Computed values

compound	system	method	remark	vacuum level at the polarization's positive face minus that at its negative face [eV]
a free-standing (001) film of 6 cation layers cut from polar orthorhombic (Pca21) Hf0.5Zr0.5O2	polar axis c, Hf and Zr in alternate planes, 1×2 cell, with 1 × (OH⁻ added on the positive face and H⁺ added on the negative face) per 53 Å² cell	r2SCAN+rVV10	not checked against measurements; sensitive to the arrangement of H	1.03
free-standing HfO2 slab (parent phase: polar orthorhombic Pca21, orientation: (011), cation layers: 8)	polar axis along c, 1×2 cell, OH⁻ added to the positive face and H⁺ to the negative face, 3 of each per 74 Å² cell	LDA on r2SCAN+rVV10 geometries	not checked against measurements; it may have no barrier to the lower form; sensitive to the arrangement of H; only metastable	1.93
a free-standing (011) film of 8 cation layers cut from polar orthorhombic (Pca21) ZrO2	polar axis c, with 3 HF taken up on each face per 38 Å² cell	r2SCAN on r2SCAN+rVV10 geometries	not checked against measurements; sensitive to the arrangement of H	-1.36
free-standing wz-AlN(0001) (bulk space group P6_3mc, thickness of 3 cation layers)	cell: 2×2, cell area: 33 Å², adsorbates per cell: 3 × (F⁻ on positive face + H⁺ on negative face)	PBEsol on r2SCAN+rVV10 geometries	not checked against measurements; sensitive to the arrangement of H	4.57
free-standing wz-GaN(0001) (bulk space group P6_3mc, thickness of 6 cation layers)	clean slab	LDA on r2SCAN+rVV10 geometries	not checked against measurements; unsure, as the film's gap is nearly or fully closed in r2SCAN+rVV10	-2.37